Computed values

formula  symmetry  theory  calculated band gap [eV]
orthorhombic EuMgPd  Pnma  DFT (PBE)  0.00
TiH  F-43m  DFT (r2SCAN)  0.00
orthorhombic Rb₃AgO₂  Ibam  hybrid DFT (HSE06)  2.83
tetragonal RbLaW₂O₈  P4/nnc  hybrid DFT (HSE06)  6.14
rhombohedral Ta₄WRe₅  R3̄m  DFT (PBE)  0.00
trigonal Th₂N₂S  P3̄m1  an optimally tuned hybrid with spin-orbit coupling  2.29
vacancy-ordered double perovskite Rb₂PdBr₆  -  hybrid DFT (HSE06)  1.44
rhombohedral LaTh₂O₄N  R3m  DFT (r2SCAN)  3.24
monoclinic Cd₂B₂O₅  Pc  r²SCANh  3.73
monoclinic NaAuCl₂  C2/m  r²SCAN+rVV10  3.39
orthorhombic Pb₃IF₅  Pmn2₁  DFT (PBE)  2.87
CdI2-type MgI₂  -  r²SCAN+rVV10  4.08